Calculated properties

| Compound | Space group | System | Method | Work function [eV] | measured |
|---|---|---|---|---|---|
| (121)-oriented Ca3Ni4Ge4 surface | #71 | no spin | DFT (r2SCAN) | 3.45 | - |
| (10-11)-oriented NiAs-type AlAs surface | #194 | - | DFT (r2SCAN) | 5.04 | - |
| (112)-oriented TiCuGe surface | #62 | - | DFT (r2SCAN) | 4.55 | - |
| (001)-oriented HfPdGe surface | #62 | - | DFT (r2SCAN) | 4.35 | - |
| ScWB3 | Cmcm | (170) surface | DFT (r2SCAN) | 4.27 | - |
| (10-10)-oriented Zr5Sb3 surface | #193 | - | DFT (r2SCAN) | 4.09 | - |
| (123)-oriented Dy3Ni3Ga8 surface | #71 | no spin | DFT (r2SCAN) | 4.10 | - |
| (110)-oriented inverse Heusler Fe2CoGa surface | - | - | DFT (r2SCAN) | 4.66 | - |
| Fe4Pt | I4/m | (001) surface | DFT (r2SCAN) | 4.15 | - |
| Sc5CuIn3 | P63/mcm | (21-32) surface | r2SCAN+rVV10 | 3.60 | - |
| ZrBi2 | Pnnm | (110) surface | DFT (r2SCAN) | 4.42 | - |
| (10-11)-oriented epsilon-TaN surface | #189 | - | DFT (r2SCAN) | 4.01 | TaN (phase not stated): work function 4.3 eV (film, approximate, gate metal) |
| (111)-oriented Hf2NbAl surface | #63 | - | DFT (r2SCAN) | 3.68 | - |
| (110)-oriented Pd3Te2 surface | #63 | - | DFT (r2SCAN) | 4.81 | - |
| (331)-oriented Ir2ZnSi surface | #225 | - | DFT (r2SCAN) | 4.80 | - |
| (11-23)-oriented TlCu3Se3 surface | #148 | - | DFT (r2SCAN) | 4.96 | - |
| tetragonal Mo2B | I4/mcm | (001) surface | DFT (r2SCAN) | 4.97 | - |
| (112)-oriented MnCoAl5 surface | #123 | - | DFT (r2SCAN) | 4.50 | - |
| (110)-oriented ZrHg surface | #123 | - | r2SCAN+rVV10 | 3.96 | - |
| (011)-oriented Hf3AlN surface | #63 | - | r2SCAN+rVV10 | 3.84 | - |
| (331)-oriented Ta2NbOs surface | #225 | - | DFT (r2SCAN) | 4.12 | - |
| VPt | P4/mmm | (101) surface | DFT (r2SCAN) | 4.71 | - |
| MgPdAl6 | P4/mmm | (101) surface | DFT (r2SCAN) | 4.00 | - |
| (131)-oriented RuIr5 surface | #65 | - | DFT (r2SCAN) | 5.45 | - |